Calculated properties

Pd2Fe2CoPtNi2 (Pmmm), 2 + 2 superlattice
functional: PBEsol
remark: doubtful: it includes the strain energy of another functional's geometry
E_f: 0.0 eV per atom

TiAlW4 (Cmme), 2 + 2 superlattice
functional: vdW-DF-cx
remark: doubtful: it includes the strain energy of another functional's geometry
E_f: 0.0 eV per atom

tetragonal cadmium zinc nitride (Cd2ZnN2) (I4/mmm, No. 139)
functional: SevenNet-l3i5 (machine-learned potential)
mean atomic volume: 15 Å^3/atom

monoclinic palladium platinum nickel germanide (PdPtNi2Ge4) (Pm, No. 6), superlattice with 2/2 periodicity
functional: PBE
ρ: 9.671 g/cm³
mean nearest-neighbour distance: 2.426 angstrom
lattice parameter along the a axis: 6.084 angstrom
length of lattice vector b: 3.560 angstrom
lattice parameter c: 11.25 angstrom
β (conventional cell): 90.00 °

IrNiPtCu3 (P3m1), 1 + 1 superlattice
functional: AM05
remark: doubtful: it includes the strain energy of another functional's geometry
E_f: 0.1 eV per atom

trigonal ordered Hg0.5Zn0.5S (P3m1, No. 156)
functional: PBE+D3(BJ)
mean atomic volume: 23 Å^3/atom

gallium sulfide (GaS), 2D sheet, 2L, θ = 180°, S-over-hollow registry
functional: vdW-DF-cx
computed lowest direct band-gap energy E_dir: 2.090 eV

Bi2ScAlO6 (R3m), 1 + 1 superlattice
functional: MACE-MPA-0+D3(BJ) (machine-learned potential)
E_f: -2.4 eV per atom

tetragonal Zn4TeSeS2 (P-4m2, No. 115), superlattice with 2/2 periodicity
functional: HSE06@PBE
computed energy band gap: 1.8 eV

HfSeTe, 2D sheet, parallel bilayer, Te-on-Te stacking
functional: PBE+D3(BJ)
lattice parameter along the a axis: 3.805 angstrom
mean nearest-neighbour distance: 2.735 angstrom
thickness between the outermost atoms: 9.768 angstrom
centre-to-centre interlayer spacing: 6.395 angstrom

Sn2Si3Ge3 (Pm), 1 + 1 superlattice
functional: SevenNet-l3i5 (machine-learned potential)
E_f: 0.1 eV per atom

hexagonal copper indium gallium oxide (Cu2InGaO4) (P-6m2, No. 187), superlattice with 2/2 periodicity
functional: MACE-MPA-0 (machine-learned potential)
bulk modulus K: 129 GPa